{"compound": "monoclinic ZrO2", "system": "Hf_Zr-La_Zr pair, charge 0, spin 1/2, about C1 symmetry, nucleus: Zr with 7 O at 2.01 to 2.35 Å, 2.12 Å from the atom with the most spin", "method": "DD-PBE0 on HSE06 geometries", "remark": "a lower, rearranged state exists", "quadrupolar coupling constant of ⁹¹Zr [MHz]": -43.8, "site spin magnetisation (Voronoi-cell integration) [electrons]": -0.014}